Computed values

| Crystal | Symmetry | Theory | Result |
|---|---|---|---|
| GaFe3Zn7Ag7O3F27 | P3, No. 143 | r2SCAN | mass per unit volume 5.57 g/cm^3; formation energy with respect to competing phases 29 meV/atom; cohesive energy (E_coh) 3.75 eV/atom |
| ZrMnGeN3 | P-1, No. 2 | r2SCAN | mean atomic volume 12.6 Å³/atom |